Simulation summary

[r2SCAN+D3(BJ)] Ge2Bi2TeSe5 [Cm]: mean distance from Te to its nearest neighbour = 2.576 Å, mean distance from Se to its nearest neighbour = 2.371 Å
[PBEsol] AlAg₂BTeSe₃ [#1]: mean distance from Te to its nearest neighbour = 2.278 Å
[r2SCAN+D3(BJ)] Bi₄Te₃S₃ [#31]: mean distance from Te to its nearest neighbour = 2.953 Å
[PBEsol] SnCsTeS₂ [#1]: mean distance from Te to its nearest neighbour = 2.760 Å
[PBEsol] AgTe2 [C2/c]: mean distance from Te to its nearest neighbour = 2.917 Å
[r2SCAN+D3(BJ)] Ga₂TeS₄ [#12]: mean distance from Te to its nearest neighbour = 2.694 Å, mean distance from S to its nearest neighbour = 2.275 Å
[r2SCAN] Ag₂BaSiTe₃Se [#8]: mean distance from Te to its nearest neighbour = 2.517 Å
[r2SCAN] Sc₂TeSe₃ [#1]: mean distance from Te to its nearest neighbour = 2.709 Å